Simulation summary

According to r2SCAN meta-GGA, Si: the Si(001) surface with 1 C, 2 Si and 2 H added, structure 682703 has an energy relative to the initial configuration of -3.76 eV.